Formula, Case, Functional, Remark, Result
180° domain boundary on (213̄0) in wurtzite AlN, "IDB* wall with one kink per 2.5 unit cells, moving by kink propagation, +3% biaxial strain in the basal plane", HSE06 on r2SCAN+rVV10 geometries, not checked against measurements, "domain wall energy 241.9 mJ/m²; ΔE‡ for a one-step displacement of the whole domain wall, per wall area 143.2 mJ/m²"
Br atom loss from gaseous CH₃Br to form CH₃, -, r2SCAN-D4//ωB97X-D3(BJ), not checked against measurements, 0 K bond dissociation energy 2.82 eV
"vacancy-compensated ZrO₂:Y (space group Pca21, 6.25 at.% Y on a cation basis, 1.56% of O sites empty, dopants filling neighboring cation planes ⊥ c in turn)", "Zr₃₀Y₂O₆₃ cell at zero stress, coherent polarization reversal along the Pbcm pathway, O ions moving across the cation planes", HSE06 on r2SCAN+rVV10 geometries, -, calculated bandgap energy (at the transition state) 4.47 eV
substitutional Sn at the Ni site 0.3 Å below the Ni/Si-terminated NiSi(111) surface, "axis convention b < a < c, Sn relaxes away from the substitutional site", rev-vdW-DF2, "this method missed its lab check on pure metals; metastable, as the impurity lies lower away from the site", "substitution energy (Sn taken from solid α-Sn, Ni returned to ferromagnetic solid Ni) 0.76 eV"